First-principles data

formula & space group & system & functional & result & expt. \\
\hline
WMoPt$_{2}$ & Pmm2, orthorhombic & - & PBEsol & lowest optical phonon frequency at Γ (imaginary shown as negative) 94.40 1/cm; e-ph coupling constant 0.410; electron mean free path λ (300 K) 5.737 nm & - \\
TiRu$_{3}$ & P6$_{3}$/mmc, hexagonal & - & HSE06 & lowest optical phonon frequency at Γ (imaginary shown as negative) 12.00 1/cm & - \\
NaAcSeTe & R3m & - & r²SCAN & lowest optical phonon frequency at Γ (imaginary shown as negative) 82.41 1/cm; average high-frequency dielectric constant 5.448; orientationally averaged refractive index in the long-wavelength limit 2.334; signed birefringence (n$_{ε}$ − n$_{ω}$) -0.215 & - \\
AgAl & P2$_{1}$3, cubic & - & r²SCAN & lowest optical phonon frequency at Γ (imaginary shown as negative) 58.25 1/cm & - \\
LiGeSb & P6$_{3}$mc, hexagonal & - & PBEsol & lowest optical phonon frequency at Γ (imaginary shown as negative) 40.47 1/cm & - \\
NbMo$_{2}$C$_{2}$ & R-3m, rhombohedral & - & PBEsol & lowest optical phonon frequency at Γ (imaginary shown as negative) 115.3 1/cm & - \\
zircon-type LuPO$_{4}$ & - & at 6 GPa & PBEsol & lowest optical phonon frequency at Γ (imaginary shown as negative) 85.65 1/cm; average high-frequency dielectric constant 3.435; orientationally averaged refractive index in the long-wavelength limit 1.853; signed birefringence (n$_{ε}$ − n$_{ω}$) 0.096 & LuPO4 (I41/amd) at ambient pressure: refractive index 1.675 (at 589 nm, in the basal plane) \\
Ru$_{2}$Pt$_{3}$Ag & P4/mmm, tetragonal & lattice fixed to that of Ru$_{2}$Ni$_{3}$Ag & r²SCAN & lowest optical phonon frequency at Γ (imaginary shown as negative) 98.06 1/cm & - \\